DFT results

compound, space group, system, method, density of electronic states g(E) within roughly 0.2 eV on either side of the Fermi level [states/eV per atom]
VGa3, I4/mmm, "(100) surface, 7.4 Å film", WC, 0.773
Pd4P, "I41/a, no. 88", -, PBEsol, 0.415